1. AgInAlSe4 [I-4]: r2SCAN+rVV10 (remark: elastically unstable) C11 29.7 GPa
2. Bi3AsSe3 [P21/m]: r2SCAN + SOC (remark: The undoped crystal's own electrons and holes change the coefficient by 10 μV/K or more up to 10¹⁹ per cm³ at 300 K, up to 10²⁰ at 600 K and up to 10²⁰ at 900 K, and the second set's often at heavier doping and lower temperature too. Those values, of which some even have their sign reversed, hang on the gap, and on giving electrons and holes the same relaxation time. r2SCAN usually makes a gap too narrow. HSE06 gives these bands a gap of 0.04 eV) undoped thermopower S at 300 K with relaxation time inversely proportional to the DOS 27 μV/K
3. Cu3Ta7O19 [P63/m]: r2SCAN + SOC (remark: The undoped crystal's own electrons and holes change the coefficient by 10 μV/K or more up to 10¹⁸ per cm³ at 900 K, and the second set's often at heavier doping and lower temperature too. Those values hang on the gap, and on giving electrons and holes the same relaxation time. r2SCAN usually makes a gap too narrow. In the DFT code and without spin-orbit coupling, HSE06 gives these bands a gap of 2.45 eV) undoped conductivity σ along lattice vector a divided by scattering time τ at 600 K 2e-05 ×10¹⁸ per Ω m s, undoped electrical conductivity over relaxation time along the c axis at 600 K 4e-05 ×10¹⁸ per Ω m s, undoped electrical conductivity over relaxation time along the c axis at 900 K 0.0051 ×10¹⁸ per Ω m s
4. CeClF2 [Cmcm]: r2SCAN+U shifted to the HSE06 gap refractive index n (λ → ∞) 1.66, optical dielectric constant 2.75, real refractive index (589 nm) 1.67, long-wavelength birefringence 0.080, birefringence at 589 nm 0.086, Abbe's number 70
5. amorphous Al0.7Mg0.3O1.35 on GaN: r²SCAN (remark: a learned potential made the glass) density of the insulating layer 2.900 g cm⁻³, electronic contribution to the insulator's dielectric constant 2.679
6. Hg5SeS4 [P3m1], holes in the valence band: r2SCAN + SOC (remark: The undoped crystal's own electrons and holes change the coefficient by 10 μV/K or more up to 10¹⁹ per cm³ at 300 K, up to 10²⁰ at 600 K and up to 10²⁰ at 900 K, and the second set's often at heavier doping and lower temperature too. Those values, of which some even have their sign reversed, hang on the gap, and on giving electrons and holes the same relaxation time. r2SCAN can close a real gap) Seebeck coefficient S at T = 300 K and doping concentration 1e+19 cm⁻³ 9 μV/K
7. ZrRh2Ir [P4/mmm], 193Ir Mössbauer spectrum: r²SCAN Ir Mössbauer ΔEQ -1.49 mm/s, zz component of the Ir electric-field-gradient tensor in its principal axis system -9.67 ×10²¹ V/m², asymmetry parameter of the electric field gradient at Ir 0.00
8. bismuth monotelluride (BiTe) [P-3m1], n-type conduction: r2SCAN + SOC (remark: The undoped crystal's own electrons and holes change the coefficient by 10 μV/K or more up to 10²⁰ per cm³ at 300 K, up to 10²⁰ at 600 K and up to 10²⁰ at 900 K, and the second set's often at heavier doping and lower temperature too. Those values, of which some even have their sign reversed, hang on the overlap, and on giving electrons and holes the same relaxation time. r2SCAN can close a real gap. HSE06 gives these bands no gap) max. power factor/τ (Seebeck magnitude ≥ 100 μV/K, T = 600 K) 22 ×10¹⁰ W/(m K² s)
9. BaIrCl6 [C2/c]: r2SCAN+rVV10 calculated electronic band gap Eg with SOC included 0.45 eV
10. MnSbO4 [I41md]: r2SCAN+U energy separation between the spin-up and spin-down valence band maxima 1.13 eV, opposite-spin conduction band edge above the CBM 0.91 eV
11. LaNiIrAl5 [Imm2], 193Ir Mössbauer spectroscopy: r²SCAN Ir Mössbauer ΔEQ 0.46 mm/s, zz component of the Ir electric-field-gradient tensor in its principal axis system 2.99 ×10²¹ V/m², asymmetry parameter of the electric field gradient at Ir 0.20
12. non-crystalline SiO2–La2O3 (95.8 mol% SiO2, 4.2 mol% La2O3): r2SCAN+U with HSE06's shift (remark: a learned potential made the glass) calculated optical gap E_opt from Tauc extrapolation 6.846 eV, optical constant n at 633 nm 1.521